Simulation summary

RuAl(110) on Mo-ended MoB2(0001) (rhombohedral MoB2 structure) by r²SCAN+rVV10 -> interfacial cleavage energy 4.82 J/m^2, W_ad (capped at 2γ_metal) 4.82 J/m^2, equilibrium contact angle 38 °, interlayer distance at the interface 2.27 angstrom
Fm-3m Cu(111) on R-3m KLaTe2(0001) by r²SCAN+rVV10 with HSE06 band edges (remark: this method failed a lab check: a barrier's change between two metals on one substrate) -> Φ_Bn 2.01 eV, Φ_Bp -0.05 eV
P63/m Nb3Se4(10-10) on R-3m HgIn(01-12) by r²SCAN+rVV10 -> work of separation (WoS) 1.13 J/m^2, minimum atom–atom distance between film and substrate 2.80 angstrom, contact potential difference V_CPD -0.40 eV
layered hexagonal MgMoN2(0001) covered by TiSi2(010) (Cmcm) by r²SCAN+rVV10 -> minimum atom–atom distance between film and substrate 2.72 angstrom, interface dipole (ID) 1.79 eV
film of a-Hf0.6Nb0.4O2.2 on 4H-SiC by r²SCAN with hybrid band edges (remark: a learned potential made the glass) -> valence band discontinuity (barrier for holes from the semiconductor into the insulator) 2.225 eV
film of a-AlO1.29N0.14 on monolayer MoSe2 by dielectric-dependent PBE0 (remark: a learned potential made the glass; this method failed its lab check) -> calculated E_g of the dielectric 6.480 eV
2D heterostructure Mo0.25W0.75Te2/HfSSe by r²SCAN+rVV10 (remark: unreliable, as it has next to no gap) -> binding energy per unit area 15.77 meV/Å², van der Waals gap 3.666 angstrom, interfacial dipole shift -0.15 eV
trigonal CaSb2O6(10-11) covered by tetragonal CsN3(100) by r²SCAN+rVV10 -> work of separation (WoS) 0.72 J/m^2, minimum atom–atom distance between film and substrate 2.19 angstrom, interface dipole (ID) -1.65 eV